crystal & system & method & remark & result \\
\hline
CH$_2$C(CH$_2$)NCHC* decomposition to CH$_2$C(CH$_2$)N* + CHC* on an Ni-terminated δ-Ni$_2$Si(100) slab with axes labelled so that b < a < c & - & harmonic transition-state theory on rev-vdW-DF2 & this method missed its lab check on barriers & log10 of the reverse rate constant in s⁻¹ at 300 °C, per site at unit coverages 2.2 \\
SiH$_3$OC(CH$_3$)(CHC(CH$_3$)(O))(a) → SiH$_2$OC(CH$_3$)(CHC(CH$_3$)(O))(a) + H(a) on NiSi (111) with Ni/Si termination & - & harmonic transition-state theory on rev-vdW-DF2 & this method missed its lab check on barriers; the barrier may be too low, as DFT didn't follow the whole path & log10 of the reverse rate constant in s⁻¹ at 300 °C, per site at unit coverages 2.6; log10 of the reactive sticking coefficient at 300 °C 0.0 \\
reaction Al(N(CH3)2)(CH3)2* → Al(N(CH3)2)(CH3)* + CH3* on Al-terminated γ-TiAl(110) & - & harmonic transition-state theory on optB88-vdW//rev-vdW-DF2 & the same calculation in rev-vdW-DF2 missed its lab check on barriers; no saddle was found on the path & log10 of the reverse rate constant in s⁻¹ at 300 °C, per site at unit coverages 10.4; log10 of the reactive sticking coefficient at 300 °C 0.0 \\
the reaction SiH2Cl2* → SiHCl2* + H* on Si-terminated C54-TiSi2(111) precovered with 8.8 Br per nm² & 1.36 nm² cell & harmonic transition-state theory on rev-vdW-DF2 & this method missed its lab check on clean surfaces' barriers; the surface itself rearranges; the layer rearranges into a higher form than its reference, and a lower one may exist; an adsorbed state may be short-lived; the layer has a lower arrangement that the search missed; counts from the reactant's rearranged layer; the top may be too high, as its layer is in a higher form than the reactant's; the search may have missed a lower arrangement of the layer; may include a further rebuilding of the surface; the layer is metastable & log10 of the reverse rate constant in s⁻¹ at 300 °C, per site at unit coverages 0.8 \\